Simulation summary

formula; method; remark; result
WSeTe on PtSe2; HSE06 with r²SCAN's spin-orbit shift; -; "calculated band gap of PtSe2 1.741 eV; calculated band gap of WSeTe 1.493 eV"
amorphous B0.8Ga0.2O1.5/GaN interface; r²SCAN; a learned potential made the glass; "density of the dielectric 2.169 g/cm^3; gate dielectric optical permittivity ε_opt 2.148"
tetragonal InGaSb2 (100) [zincblende (110)] on top of cubic Cu3TaS4 (110); r²SCAN+rVV10; -; "work of separation (WoS) 0.65 J m-2; d_min (film–substrate) 2.47 angstrom; potential step due to the interface dipole 0.10 eV"
junction between PbSnO3 and BaTi0.75Zr0.25O3, pseudomorphic on BaTi0.75Zr0.25O3(001); a dielectric-dependent hybrid + SOC; -; "VBO (PbSnO3 − BaTi0.75Zr0.25O3) 0.456 eV; calculated band gap of PbSnO3 3.012 eV; calculated band gap of BaTi0.75Zr0.25O3 3.402 eV"
tetragonal CuGaS2 (110)/cubic AlP (110); HSE06; this method missed its lab check; CBO (CuGaS2 − AlP) 0.16 eV
PdSb in contact with amorphous HfO2; r²SCAN; a learned potential made the glass; "separated-electrode WF 4.570 eV; unrelaxed work of separation 0.212 J m-2"
cubic RuAl (110) on top of hexagonal MnSb (10-10); r²SCAN+rVV10; -; "work of separation (WoS) 2.35 J m-2; d_min (film–substrate) 2.57 angstrom; contact potential difference Φ(RuAl) − Φ(MnSb) 0.20 eV"
Pm-3m TmTl(111) on P21/c Ag2SiS3(10-1); r²SCAN+rVV10; this method failed a lab check: work of separation; work of separation (WoS) 1.43 J m-2
cubic BeS (110) on top of cubic Si (111); r²SCAN+rVV10; -; d_min (film–substrate) 2.22 angstrom
zircon-type HfSiO4 (100)/orthorhombic SrH2 (001); r²SCAN+rVV10 with HSE06 band edges; -; "VBO (HfSiO4 − SrH2) -2.91 eV; CBO (HfSiO4 − SrH2) 0.17 eV"
P63/mmc InGaO3(0001) on C2/c Nb2O5(100); r²SCAN+rVV10; -; "work of separation (WoS) 1.28 J m-2; d_min (film–substrate) 1.87 angstrom; potential step due to the interface dipole 0.79 eV"
cubic GaSb (110) on top of pyrochlore La2Zr2O7 (110); r²SCAN+rVV10; -; "work of separation (WoS) 0.51 J m-2; d_min (film–substrate) 1.90 angstrom; potential step due to the interface dipole 1.31 eV"